Task: estimate the MACE-MPA-0 (machine-learned potential) result for the Ge$_\text{Al}$ defect (site 3 of 3) in ScAlN$_2$ (C2/m, #12) (1/8 substitution).
Answer: substitutional energy 3.15 eV

Q: What does HISS+SOC give for the (100) face of ScBiS$_3$ (P2$_1$/m, #11) (film 12.2 angstroms in thickness)?
A: The calculated electronic band gap is 1.35 eV.

Q: What does DFT-LDA give for the (110) face of MgScNi (P4/mmm, #123) (film 9.0 angstroms in thickness) (remark: doubtful: it includes the strain energy of another functional's geometry)?
A: The γ$_{surf}$ is 1.30 J m⁻².

Task: estimate the r2SCAN+D3(BJ) result for a 2D sheet of CdAt$_2$ (R$\bar{3}$m, #166) (3 monolayers).
Answer: calculated minimum direct band gap 2.088 eV